When an O vacancy–H complex near the amorphous Al2O3/bixbyite In2O3(001) interface (1.9 Å into the amorphous Al2O3 from interface 1) is calculated with r²SCAN (remark: one site in one model; shallow levels aren't counted; the passivant doesn't stay bonded at the defect; includes a wider rearrangement of the stack; its depth differs with its charge), the stable charge across the gap of bixbyite In2O3 is 3 e.